Calculated properties

Mn5PtAs2 (Amm2) was studied in r2SCAN+rVV10, where its ΔE_f equals -0.41 eV per atom.
Within derived from r2SCAN and from AFQMC on cohesion (with the RPA's size correction), BeB2O4 (P21/m) is found to have an AFQMC cohesive energy per unit volume of 0.914 eV/Å³.